Calculated properties

As measured, SrSe (Fm-3m) has a formation enthalpy of -1.999 eV/atom (298 K). NaCl-type SrSe was studied in r²SCAN, where its formation energy equals -2.38 eV per atom.